Simulation summary

Pu$_{4}$C$_{2}$Cl$_{5}$ [Immm]
functional: r2SCAN
site moments (C): -0.05 μB

AuScSb$_{2}$ [Cm]
functional: r2SCAN
mean Bader charge (Sc): 1.54 e
mean Bader charge (Au): -0.75 e
mean Bader charge (Sb): -0.40 e